{"compound": "O1-nickel dioxide", "method": "r2SCAN+U", "shear modulus [GPa]": 43, "Young's modulus [GPa]": 106}
{"compound": "Ag2TiIn", "space_group": "Fm-3m", "system": "(100) facet", "method": "r2SCAN", "surface energy [J/m²]": 1.28}
{"compound": "Ti3ON", "space_group": "Imm2", "system": "spin-orbit: if heavy", "method": "anisotropic Eliashberg theory in r2SCAN", "superconducting temperature by anisotropic Eliashberg theory in r2SCAN, with any correction for spin-orbit coupling [K]": 6.7}
{"compound": "Zn3InAlO6", "space_group": "R3m", "system": "(11-20) facet", "method": "r2SCAN", "surface energy [J/m²]": 1.22}